Ga3B4P7 [I-4m2, no. 119]
functional: HSE06
E_form: -0.27 eV per atom

TaNi2Al [Fm-3m, no. 225]
functional: RPA@PBEsol
remark: doubtful: it includes the strain energy of another functional's geometry
E_form: -0.42 eV per atom

ordered Cd0.25Zn0.75Se [R3m, no. 160]
functional: HSE06
E_form: -0.83 eV per atom

NiAgCu3Al2 [Cm, no. 8]
functional: HSE06
E_form: -0.21 eV per atom

CsSr2O6I [R-3, no. 148]
functional: PBEsol+D3(BJ)
E_form: -1.93 eV per atom

Ag2ScSn [P4/mmm, no. 123]
functional: LDA
E_form: -0.34 eV per atom

LiBa2AgP2 [P-6m2, no. 187]
functional: PET-OMAD-S+D3(BJ) (machine-learned potential)
E_form: -0.86 eV per atom

TaNi2Si3 [P-4m2, no. 115]
functional: r²SCAN
E_form: -0.33 eV per atom